Calculations on the (100) surface of HfTi2O (Cmmm) with r²SCAN yield a work function of 4.00 eV.